Simulation summary

Task: estimate the r2SCAN result for the (001) face of BaLaScIrSiO3 (#129).
Answer: E_surf 0.59 J/m^2

Task: estimate the r2SCAN result for Ca3ScAlSiS8 (P21/m).
Answer: bulk modulus 52 GPa

Q: What does r2SCAN+rVV10 give for the (010) surface of PtSbAs (Pca21)?
A: The E_surf is 1.19 J/m^2.

Q: What does r2SCAN give for the (101) face of YAgTe2 (#113)?
A: The E_surf is 0.47 J/m^2.

Q: What does PBEsol give for LaPt (#194)?
A: The mean atomic volume is 25.7 Å³ per atom.

Task: estimate the r2SCAN result for the (211) surface of BeInAlSiP4 (I-4).
Answer: E_surf 1.09 J/m^2

Task: estimate the HSE06 result for LiTiRhGe (#216).
Answer: calculated band gap 1.88 eV

Q: What does r2SCAN give for Nb (niobium metal) (#51)?
A: The area-averaged γ of the equilibrium crystal shape (ECS) is 2.29 J/m^2, the dominant facet family's share of the equilibrium crystal shape (ECS) area is 28 %, the equilibrium morphology flatness is 1.01, the elongation of the Wulff shape is 1.03, the ECS sphericity is 0.95 and the formation energy of a 5 nm nanoparticle is 0.363 eV/atom.
Measurements on Nb (Im-3m) find a mean surface energy of 2.21 J/m² (at melting point, in vacuum, zero creep).

Task: estimate the r2SCANh result for Cu24As7PoS31I (#8).
Answer: calculated band gap 0.69 eV

Q: What does HSE06 give for SiP (silicon phosphide) (#36)?
A: The net spin moment is 0.00 μ_B/atom.

Q: What does r2SCAN+rVV10 give for As2TeSe2 (#12)?
A: The mean atomic volume is 26.1 Å³ per atom.

Task: estimate the r2SCAN result for SrIrZn (#63).
Answer: ρ 9.02 g/cm³, decomposition energy ΔEd (compound minus competing phases) 61 meV per atom, atomization energy per atom 3.78 eV/atom and DOS at the Fermi level 0.45 per eV per atom

Q: What does r2SCAN+rVV10 give for Na2BiTaO6 (#14)?
A: The calculated band gap is 1.87 eV.

Q: What does HSE06 give for LaAgO2 (R-3m)?
A: The calculated lowest direct bandgap is 4.29 eV, the ρ is 5.96 g/cm³ and the decomposition energy ΔEd (compound minus competing phases) is -23 meV per atom.

Task: estimate the r2SCAN+rVV10 result for ordered In3AsSe2.5S0.5 (#8).
Answer: mean atomic volume 28.1 Å³ per atom

Task: estimate the PBEsol result for Bi16Te23 (C2/m).
Answer: net spin moment 0.00 μ_B/atom

Q: What does HSE06 give for ordered LiGa0.5Al0.5Si2As4 (#81)?
A: The calculated band gap is 1.44 eV.

Task: estimate the r2SCAN+rVV10 result for the (210) surface of CuGaTe2 (Pna21).
Answer: E_surf 0.50 J/m^2

Q: What does a learned potential, on slabs that it relaxed and DFT didn't give for B-tantala (#15)?
A: The ⟨γ⟩_Wulff (MLIP-relaxed slabs, not DFT-relaxed) is 1.25 J/m^2, the fractional contribution of the dominant facet family to the Wulff surface area, using MLFF-relaxed rather than DFT-relaxed slabs is 26 %, the flatness of the Wulff polyhedron based on surface slabs relaxed only with a machine-learned force field is 1.06, the elongation of the Wulff polyhedron based on surface slabs relaxed by a machine-learned force field instead of DFT is 1.18 and the sphericity Ψ of the Wulff construction from slabs optimized with a machine-learned interatomic potential and not with DFT is 0.92.

Task: estimate the r2SCAN result for alpha-nickel monosulfide.
Answer: largest atom-resolved magnetic moment 1.21 Bohr magnetons, volume magnetization μ0M 0.00 T and magnetic energy difference ΔE = E_other − EFM (lowest-energy other order) -271 meV per magnetic atom
Measurements on it find an ordered moment of 1.7 μB (NiAs type, for Ni, low-temperature phase, approximate).

Q: What does r2SCAN give for the (11-20) surface of ScNi4Si (P63/mmc) (no spin)?
A: The E_surf is 2.02 J/m^2.

Task: estimate the r2SCAN result for LuGa3 (#194).
Answer: bulk modulus 81 GPa

Q: What does r2SCAN give for the (10-10) surface of GeSi3O8 (P3221)?
A: The E_surf is 1.23 J/m^2.

Q: What does the study of doping limits (r2SCAN, against HSE06's band edges) give for Ba3Sn2O7 (I4/mmm)?
A: The p-type pinning energy relative to the VBM is 0.94 eV and the EC − EF at the n-type doping limit is -0.64 eV.